InGaZnO4 in P2/m, No. 10, zinc on the gallium site adjacent to nitrogen on the oxygen site (ZnGa–NO), Ga and Zn ordered in rows, charge +1, spin 1/2, on the O site with 2 Ga and 2 Zn at a mean 1.99 Å, about Cs symmetry, nucleus: In with 6 O at 2.11 to 2.21 Å, 2.97 Å from the atom with the most spin by DD-PBE0 on HSE06 geometries (remark: this charge is never the stable one; the isotropic part lacks core polarization) → A_iso(¹¹⁵In) -37.2 MHz, ¹¹⁵In dipolar hyperfine coupling T (A∥ = A_iso + 2T) -0.84 MHz
HfC in Fm-3m, No. 225, Cu solute, Δμi ≤ 0 and vacancy E_f ≥ 0 as the only bounds on the rich limits, no limits from other compounds by RPBE on r2SCAN geometries (remark: the same calculation in r2SCAN missed its lab check; this route is in doubt) → equilibrium activation energy for diffusion by the Hf vacancy mechanism, relative to its most stable site (Hf-rich limit) 13.15 eV, activation energy for Hf-vacancy-mediated diffusion at equilibrium under C-rich conditions, referenced to the most stable site 9.79 eV